First-principles data

crystal, system, functional, remark, result
Ru(0001)-(2×2) with 0.25 ML of O in hcp sites, "Cr atom (bonded to 6 C, and to 3 Ru of the surface) of intact adsorbed Cr(CO)6, coverage 0.99 per nm²", RPBE ΔSCF on r2SCAN+rVV10 geometries, "its lab check passed, but had no case like this; its calibration, in a metal, may not carry over; at best metastable, as a reacted form is lower; less sure for a transition metal in a compound", "core-level Cr 2p3/2 binding energy (from the Fermi level, calibrated to one measured line) 574.52 eV"
"hydroxylated monoclinic HfO2(-111) surface (2.3 terminal OH/nm², 2.3 bridging OH/nm²)", "Cr atom (bonded to 6 C) of intact adsorbed Cr(CO)6, coverage 0.76 per nm²", PBEsol ΔSCF on r2SCAN+rVV10 geometries, "its lab check passed, but had no case like this; its calibration, in a metal, may not carry over; a bond of the surface opens; less sure for a transition metal in a compound", "core-level Cr 2p3/2 binding energy (from the vacuum level of the adsorbate-free surface, calibrated to one measured line) 579.88 eV"